Simulation summary

Q: What does HSE06 on r2SCAN+rVV10 geometries give for HfO2:(La,V) in the polar Pca2₁ phase, on 6.25% and 6.25% of cation sites respectively (no applied stress, one quasirandom Hf28La2V2O64 supercell, single-domain homogeneous reversal, Pbcm-mediated, O crossing from one side of the cation planes to the other)?
A: The theoretical energy gap (at the transition state) is 3.06 eV.

Q: What does HSE06 on r2SCAN+rVV10 geometries give for wurtzite AlN with Mg on 16.7% of the cation sites and Zr on 16.7% of the cation sites ((0001) film at +2% biaxial strain, one quasi-random Al32Mg8Zr8N48 cell, uniform polarization reversal through the layered hexagonal structure)?
A: The theoretical energy gap (at the transition state) is 1.69 eV.

Task: estimate the r2SCAN+rVV10 result for Zn-Ge co-doped h-BN-like GaN (4.17% Zn, 4.17% Ge of cation sites), constrained to be planar (fully relaxed, single Ga44Zn2Ge2N48 SQS) (remark: the same calculation in HSE06 missed its lab check).
Answer: theoretical energy gap (counting any defect levels) 1.79 eV

Q: What does DFT (PBEsol) give for Zn-Ge co-doped wurtzite GaN with 12.5% Zn and 12.5% Ge on the cation sites (fully relaxed, single Ga36Zn6Ge6N48 SQS) (remark: the same calculation in HSE06 missed its lab check)?
A: The theoretical energy gap (counting any defect levels) is 0.89 eV.